Calculated properties

a free-standing (001) film of 6 cation layers cut from polar orthorhombic (Pca21) ZrO2, polar axis c, bare, faces named by its polarization as cut by r2SCAN+rVV10 (remark: not checked against measurements; the film left that phase as it relaxed, and what it became depends on the search) -> effective coordination number in cation layer 2 (counted from the polarization's positive face) 6.3, effective coordination number in cation layer 3 (counted from the polarization's positive face) 6.5, effective coordination number in cation layer 4 (counted from the polarization's positive face) 6.5, effective coordination number in cation layer 5 (counted from the polarization's positive face) 6.3